Calculated properties

rhombohedral Mn₂Co₄SiSb (R3̄m, rhombohedral) was studied in GGA-PBE (remark: doubtful: it includes the strain energy of another functional's geometry), where its E_form equals -0.2 eV atom⁻¹.
rhombohedral CoZnAsBr (R3m, rhombohedral) was studied in GGA-PBEsol, where its E_form equals -0.1 eV atom⁻¹.
Within WC, trigonal ordered In₀.₅Ga₀.₅Sb (P3m1, trigonal) is found to have an E_form of -0.1 eV atom⁻¹.
rhombohedral La₄Y₂O₉ (R3, rhombohedral) was studied in GGA-PBEsol, where its E_form equals -3.5 eV atom⁻¹.